Simulation summary

formula	space group	case	method	average lattice constant a (per host unit cell) [Å]
Mo	Im-3m	ordered substitutional alloy with Ir occupying 1/16 of the Mo sites, Mo15Ir (Pm-3m), neutral cell	RPBE	3.171